First-principles data

Compound, Case, Method, Remark, Change in standard Gibbs free energy at 25 °C [kJ mol⁻¹]
"aqueous conversion of [Zn(C6H5O3)(H2O)4]⁺ (octahedral, singlet, ligand bound by 1 carbonyl O and 1 phenolic O) to [Zn(C6H5O3)(H2O)3]⁺ (trigonal bipyramidal, singlet, ligand bound by 1 carbonyl O and 1 phenolic O)", "balanced by liquid water; ligand, in any protonation state: maltolate", PBE0-D3(BJ)/SMD//B3LYP-D4 with no outer waters, not checked against measurements, -1.5
"aqueous conversion of [TiO(C4H2O4)(H2O)3] (distorted octahedral, singlet, ligand bound by 2 carboxyl O) to [TiO(C4H2O4)(H2O)2] (square pyramidal, singlet, ligand bound by 2 carboxyl O)", "balanced by liquid water; ligand, in any protonation state: maleate", LC-ωPBE-D3(BJ)/SMD//B3LYP-D4 with no outer waters, not checked against measurements, 4.2
"the aqueous conversion of [Hf(C5H7O2)(OH)3(H2O)] (distorted octahedral, singlet, ligand bound by 2 carbonyl O) to [Hf(C5H7O2)(OH)3] (trigonal bipyramidal, singlet, ligand bound by 2 carbonyl O)", "balanced by liquid water; ligand, in any protonation state: acetylacetonate", LC-ωPBE-D3(BJ)/SMD//B3LYP-D4 with no outer waters, not checked against measurements, 18.8
"aqueous conversion of [Cu(H3SiO4)(H2O)] (linear, singlet, ligand bound by 1 O, protonated at O ×3) to [Cu(H3SiO4)(H2O)2] (T-shaped, singlet, ligand bound by 1 O, protonated at O ×3)", "balanced by liquid water; ligand, in any protonation state: silicate", ωB97M-V/SMD//B3LYP-D4 with 12 explicit outer waters and a learned potential's vibrations, not checked against measurements; unsure by about 10 kJ/mol, 4.0
"aqueous conversion of [Zr(C3H4O3)(OH)2(H2O)3] (distorted pentagonal bipyramidal, singlet, ligand bound by 1 alcohol O and 1 carboxyl O) to [Zr(C3H5O3)(OH)3(H2O)] (octahedral, singlet, ligand bound by 1 alcohol OH and 1 carboxyl O, protonated at coordinated alcohol O)", "balanced by liquid water; ligand, in any protonation state: L-lactate", PBE0-D3(BJ)/SMD//B3LYP-D4 with no outer waters, not checked against measurements, -18.4
"aqueous conversion of [Mn(NH3)2(OH)(H2O)2]⁺ (trigonal bipyramidal, sextet) to [Mn(NH3)2(OH)(H2O)]⁺ (tetrahedral, sextet)", atom balance closed with H2O(liq), LC-ωPBE-D3(BJ)/SMD//B3LYP-D4 with no outer waters, not checked against measurements, -8.7
"aqueous conversion of [Zn(C2H7NO)(OH)(H2O)]⁺ (tetrahedral, singlet, ligand bound by 1 alcohol OH and 1 amine N, protonated at coordinated alcohol O) to [Zn(C2H7NO)(OH)(H2O)4]⁺ (octahedral, singlet, ligand bound by 1 amine N, protonated at alcohol O)", "balanced by liquid water; ligand, in any protonation state: ethanolamine", ωB97M-V/SMD//B3LYP-D4 with 12 explicit outer waters and a learned potential's vibrations, not checked against measurements; unsure by about 10 kJ/mol, 0.0
"aqueous conversion of [Zn(C6H5O2)(H2O)4]⁺ (octahedral, singlet, ligand bound by 1 phenolic O and 1 phenolic OH, protonated at coordinated phenolic O) to [Zn(C6H5O2)(H2O)5]⁺ (octahedral, singlet, ligand bound by 1 phenolic O, protonated at phenolic O)", "balanced by liquid water; ligand, in any protonation state: catecholate", r2SCAN-D4/SMD//B3LYP-D4 with no outer waters, not checked against measurements, 11.0